First-principles data

At the r2SCAN meta-GGA level, SiC (P63mc) (4H polytype, in tension along [10-11], other stresses relaxed) shows a length of the most stretched Si–C bond at 12.5% tensile strain of 2.047 angstrom, a length of the most stretched Si–C bond at 15% tensile strain of 2.097 angstrom, a length of the most stretched Si–C bond at 17.5% tensile strain of 2.158 angstrom, a length of the most stretched Si–C bond at 19.1% tensile strain of 2.226 angstrom and a length of the most stretched Si–C bond at 20% tensile strain of 2.267 angstrom.